Within GGA-PBEsol, Ta-doped polar orthorhombic (Pca2_1) ZrO$_{2}$ with Ta on 12.5% of the cation sites and compensating vacancies on 3.12% of the cation sites (stress-free, one SQS (Zr$_{27}$Ta$_{4}$O$_{64}$), homogeneous switching, polar layers become spacers and spacers become polar) (remark: the same calculation in r2SCAN+rVV10 missed its lab check; real films switch at far lower fields) is found to have a homogeneous-switching coercive field from the path's steepest slope, forward of 7.4 MV/cm and a backward intrinsic coercive field (maximum-slope estimate from the switching path) of 8.3 MV/cm.
Within r²SCAN+rVV10, wurtzite-structure AlN containing 25 at.% magnesium and 25 at.% hafnium relative to total cations (stress-free, one Al$_{24}$Mg$_{12}$Hf$_{12}$N$_{48}$ SQS, homogeneous ferroelectric reversal along the path through the layered-hexagonal nonpolar reference) (remark: this method missed its lab check; real films switch at far lower fields) is found to have a homogeneous-switching coercive field from the path's steepest slope, forward of 6.7 MV/cm and a backward intrinsic coercive field (maximum-slope estimate from the switching path) of 7.5 MV/cm.
polar orthorhombic (Pca21) Hf$_{0.25}$Zr$_{0.75}$O$_{2}$ (stress-free, one Zr$_{24}$Hf$_{8}$O$_{64}$ SQS, homogeneous ferroelectric reversal, oxygen shifting across the cation planes via the Pbcm phase) was studied in GGA-PBEsol (remark: the same calculation in r2SCAN+rVV10 missed its lab check; real films switch at far lower fields), where its homogeneous-switching coercive field from the path's steepest slope, forward equals 15.3 MV/cm and its backward intrinsic coercive field (maximum-slope estimate from the switching path) equals 15.3 MV/cm.
wurtzite-structure GaN containing 33.3 at.% magnesium and 16.7 at.% niobium relative to total cations (stress-free, one Ga$_{24}$Mg$_{16}$Nb$_{8}$N$_{48}$ SQS, homogeneous ferroelectric reversal along the path through the layered-hexagonal nonpolar reference) was studied in r²SCAN+rVV10 (remark: this method missed its lab check; real films switch at far lower fields), where its homogeneous-switching coercive field from the path's steepest slope, forward equals 12.6 MV/cm and its backward intrinsic coercive field (maximum-slope estimate from the switching path) equals 15.0 MV/cm.
Within r²SCAN, polar orthorhombic Hf$_{0.5}$Zr$_{0.5}$O$_{2}$ (space group 29) with a cation-site Ge fraction of 6.25% (film orientation (111), biaxial strain -1%, one Hf$_{15}$Zr$_{15}$Ge$_{2}$O$_{64}$ SQS, switching path: uniform, polar ↔ spacer layer swap) (remark: the same calculation in r2SCAN+rVV10 missed its lab check; real films switch at far lower fields) is found to have a homogeneous-switching coercive field from the path's steepest slope, forward of 8.1 MV/cm and a backward intrinsic coercive field (maximum-slope estimate from the switching path) of 8.8 MV/cm.
polar orthorhombic (Pca2_1) HfO$_{2}$, Y on 6.25% of cation sites, Ti on 3.12% of cation sites, compensating O vacancies on 1.56% of O sites (stress-free, one SQS (Hf$_{29}$Y$_{2}$TiO$_{63}$), homogeneous switching, polar layers become spacers and spacers become polar) was studied in r²SCAN+rVV10 (remark: this method missed its lab check; another path to the same state is lower; real films switch at far lower fields), where its homogeneous-switching coercive field from the path's steepest slope, forward equals 15.7 MV/cm and its backward intrinsic coercive field (maximum-slope estimate from the switching path) equals 15.1 MV/cm.
Within GGA-PBEsol, polar orthorhombic HfO$_{2}$ (space group 29) with a cation-site Ce fraction of 6.25% (Hf$_{30}$Ce$_{2}$O$_{64}$ SQS (one configuration), (111) film strained biaxially by +1%, collective polarization reversal, o-t-o path) (remark: the same calculation in r2SCAN+rVV10 missed its lab check; real films switch at far lower fields) is found to have a homogeneous-switching coercive field from the path's steepest slope, forward of 15.1 MV/cm and a backward intrinsic coercive field (maximum-slope estimate from the switching path) of 15.2 MV/cm.
polar orthorhombic (Pca21) HfO2 with Sr on 3.12% of the cation sites and compensating vacancies on 1.56% of the O sites ((001) film at 0% biaxial strain, one quasi-random Hf31SrO63 cell, uniform polarization reversal through the tetragonal structure) was studied in r²SCAN (remark: the same calculation in r2SCAN+rVV10 missed its lab check; the tetragonal structure is distorted; real films switch at far lower fields), where its homogeneous-switching coercive field from the path's steepest slope, forward equals 17.2 MV/cm and its backward intrinsic coercive field (maximum-slope estimate from the switching path) equals 10.3 MV/cm.
Within GGA-PBEsol, polar orthorhombic (Pca21) Hf0.5Zr0.5O2 with Nb on 6.25% of the cation sites and N on 3.12% of the anion sites (stress-free, one quasi-random Hf15Zr15Nb2O62N2 cell, uniform polarization reversal through the tetragonal structure) (remark: the same calculation in r2SCAN+rVV10 missed its lab check; real films switch at far lower fields) is found to have a homogeneous-switching coercive field from the path's steepest slope, forward of 11.5 MV/cm and a backward intrinsic coercive field (maximum-slope estimate from the switching path) of 13.6 MV/cm.
wurtzite AlN with In on 8.33% of the cation sites (stress-free, one quasi-random Al44In4N48 cell, uniform polarization reversal through the layered hexagonal structure) was studied in r²SCAN (remark: the same calculation in r2SCAN+rVV10 missed its lab check; real films switch at far lower fields), where its homogeneous-switching coercive field from the path's steepest slope, forward equals 34.5 MV/cm and its backward intrinsic coercive field (maximum-slope estimate from the switching path) equals 34.5 MV/cm.
Within GGA-PBEsol, polar o-HfO$_{2}$ co-doped on the cation sublattice with Sc (3.12%) and Nb (3.12%) (stress-free, one SQS (Hf$_{30}$ScNbO$_{64}$), homogeneous switching, polar layers become spacers and spacers become polar) (remark: the same calculation in r2SCAN+rVV10 missed its lab check; another path to the same state is lower; real films switch at far lower fields) is found to have a homogeneous-switching coercive field from the path's steepest slope, forward of 15.4 MV/cm and a backward intrinsic coercive field (maximum-slope estimate from the switching path) of 15.6 MV/cm.
polar Pca2₁ HfO$_{2}$ containing Ca on 3.12% of cation sites together with compensating O-site vacancies on 1.56% of O sites (film orientation (111), biaxial strain -1%, one Hf$_{31}$CaO$_{63}$ SQS, switching path: uniform, polar ↔ spacer layer swap) was studied in r²SCAN (remark: the same calculation in r2SCAN+rVV10 missed its lab check; real films switch at far lower fields), where its homogeneous-switching coercive field from the path's steepest slope, forward equals 14.2 MV/cm and its backward intrinsic coercive field (maximum-slope estimate from the switching path) equals 12.5 MV/cm.
polar Pca2₁ HfO$_{2}$ containing Ni on 9.38% of cation sites together with compensating O-site vacancies on 4.69% of O sites (zero stress, single Hf$_{29}$Ni$_{3}$O$_{61}$ SQS, homogeneous polarization switching via the tetragonal phase) was studied in r²SCAN+rVV10 (remark: this method missed its lab check; probably an upper bound; an electronic state is unsure; real films switch at far lower fields), where its homogeneous-switching coercive field from the path's steepest slope, forward equals 11.3 MV/cm and its backward intrinsic coercive field (maximum-slope estimate from the switching path) equals 7.1 MV/cm.
polar orthorhombic (Pca21) ZrO2 with Si on 6.25% of the cation sites, with the dopants filling adjacent cation planes in turn, normal to the polar phase's c axis (stress-free, Zr30Si2O64 cell, uniform polarization reversal through the tetragonal structure) was studied in GGA-PBEsol (remark: the same calculation in r2SCAN+rVV10 missed its lab check; real films switch at far lower fields), where its homogeneous-switching coercive field from the path's steepest slope, forward equals 27.0 MV/cm and its backward intrinsic coercive field (maximum-slope estimate from the switching path) equals 13.7 MV/cm.
Within LDA, polar o-HfO$_{2}$ co-doped on the cation sublattice with Gd (6.25%) and Nb (6.25%) (stress-free, one Hf$_{28}$Gd$_{2}$Nb$_{2}$O$_{64}$ SQS, homogeneous ferroelectric reversal, oxygen shifting across the cation planes via the Pbcm phase) (remark: the same calculation in r2SCAN+rVV10 missed its lab check; real films switch at far lower fields) is found to have a homogeneous-switching coercive field from the path's steepest slope, forward of 18.3 MV/cm and a backward intrinsic coercive field (maximum-slope estimate from the switching path) of 18.1 MV/cm.
wurtzite-structure GaN containing 8.33 at.% magnesium and 8.33 at.% silicon relative to total cations (stress-free, one Ga$_{40}$Mg$_{4}$Si$_{4}$N$_{48}$ SQS, homogeneous ferroelectric reversal along the path through the layered-hexagonal nonpolar reference) was studied in GGA-PBEsol (remark: the same calculation in r2SCAN+rVV10 missed its lab check; real films switch at far lower fields), where its homogeneous-switching coercive field from the path's steepest slope, forward equals 40.4 MV/cm and its backward intrinsic coercive field (maximum-slope estimate from the switching path) equals 41.1 MV/cm.